{"compound": "YAG (Y3Al5O12)", "space_group": "Ia-3d, no. 230", "system": "carbon dopant on an yttrium site", "method": "HSE06", "remark": "this charge state isn't settled", "distance from the C atom to its nearest neighbour, O (charge -4) [Å]": 1.45, "displacement of the C atom from the lattice site (charge -4) [Å]": 2.60}
{"compound": "zircon (ZrSiO4)", "system": "carbon dopant on a zirconium site", "method": "DD-RSH-CAM", "distance from the C atom to its nearest neighbour, O (charge +4) [Å]": 1.27, "displacement of the C atom from the lattice site (charge +4) [Å]": 1.52, "distance from the C atom to its nearest neighbour, O (charge +3) [Å]": 1.26, "displacement of the C atom from the lattice site (charge +3) [Å]": 1.55, "distance from the C atom to its nearest neighbour, O (charge +1) [Å]": 1.26, "displacement of the C atom from the lattice site (charge +1) [Å]": 1.49}
{"compound": "wurtzite BeO", "system": "interstitial carbon", "method": "DD-RSH-CAM", "distance from the C atom to its nearest neighbour, O (charge +4) [Å]": 1.25, "distance from the C atom to its nearest neighbour, O (charge +2) [Å]": 1.24, "distance from the C atom to its nearest neighbour, O (charge +1) [Å]": 1.18, "distance from the C atom to its nearest neighbour, O (charge -1) [Å]": 1.34, "distance from the C atom to its nearest neighbour, O (charge -2) [Å]": 1.40}